Computed values

HfZn2Ge2 [Cmcm] by r²SCAN => cell volume per atom 16.3 Å^3/atom
Ir5InGa4 [P4/mmm] by r²SCAN => ε″ (interband, 3 eV) 12, ε″ (interband, 5 eV) 7.6